Computed values

crystal & symmetry & system & theory & remark & result \\
\hline
Mg$_4$Rh$_2$Ag$_3$ & No. 164 & - & PBEsol & - & E$_f$ -0.28 eV atom⁻¹ \\
ordered TiTa$_{0.5}$Nb$_{1.5}$ & No. 2 & - & HSE06 & - & mean density of states in a window of roughly ±0.4 eV centred on E$_F$ 1.134 states/eV per atom \\
delafossite LaCuO$_2$ & - & Cd dopant on a Cu site, 12.5% Cd & HSE12 & - & calculated widest gap in the density of states around E$_F$ 2.261 eV; calculated energy gap between occupied and unoccupied states 0.948 eV; net μ$_{spin}$ per cell 1 Bohr magnetons; largest single-site spin moment (m$_{max}$) 0.152 Bohr magnetons \\
Sc$_5$Cu$_5$O$_{13}$ & No. 1 & Y dopant on a Sc site (site 3 of 5), 20% Y & r²SCAN & doubtful & calculated energy gap between occupied and unoccupied states 0.088 eV \\
PtSbSe & No. 31 & (010) facet, 15.5 Å film & r²SCAN & - & mean NN distance 2.560 angstrom; slab thickness between the outermost nuclei 14.99 angstrom; shortest nearest-neighbor distance 2.419 angstrom \\
Ta$_4$W$_2$Mo$_3$ & No. 164 & (10$\bar{1}$0) facet, 11.7 Å film & SevenNet-l3i5 (machine-learned potential) & - & surface formation energy 3.29 J m⁻² \\
Co6HfZr2Si6 & Fmmm & - & HSE06 & - & mean density of states in a window of roughly ±0.4 eV centred on E$_F$ 0.295 states/eV per atom \\
ordered SnS$_{1.5}$Te$_{0.5}$ & No. 12 & 2D slab, 1 layer & rVV10 & - & E$_{vac}$ − E$_{VBM}$ 6.08 eV \\